Computed values

DFT-PBEsol gives Fr1 In1 Te2 (P63/mmc, hexagonal) a mean atomic volume of 37.2 Å³/atom.
DFT (LDA) gives S5 Se3 Zr4 (Cm, monoclinic) (remark: doubtful: it includes the strain energy of another functional's geometry) a formation enthalpy of -1.52 eV atom⁻¹.
DD-PBE0 predicts that zinc-blende ZnS (F-43m, cubic) (ε_biax = -2% in the (110) plane) has a calculated lowest direct bandgap of 3.398 eV. Measurements on unstrained ZnS (zincblende, F-43m) find a band gap of 3.54 eV (300 K, direct).
LAK predicts that Ni1 O3 Pt1 (R-3, rhombohedral) (remark: doubtful: it includes the strain energy of another functional's geometry) has a formation enthalpy of -1.04 eV atom⁻¹.